formula, space group, functional, volume per atom [A^3/atom]
LaOsN (lanthanum osmium nitride), P42/mmc, r²SCAN, 18.3
LiAg2, I4/mmm, r²SCAN, 16.4
Hf4N3Cl2, R3m, r2SCAN+rVV10, 14.5
KInSbH, P3m1, r²SCAN, 28.1